Computed values

Am6WO12 (R-3)
functional: r2SCAN meta-GGA
main component V_zz of the EFG tensor at W: 16.4 ×10²¹ V/m²
η_Q(W): 0.00